Simulation summary

HSE06 predicts that Al<sub>2</sub>SnTe<sub>4</sub> (space group No. 79) has a calculated band gap of 1.73 eV.
r²SCAN predicts that MnCoIrSb (space group No. 216) has a calculated band gap of 0.00 eV.